Computed values

- Os2P2Th(111) (space group P4/nmm): r²SCAN surface energy 1.6 J/m²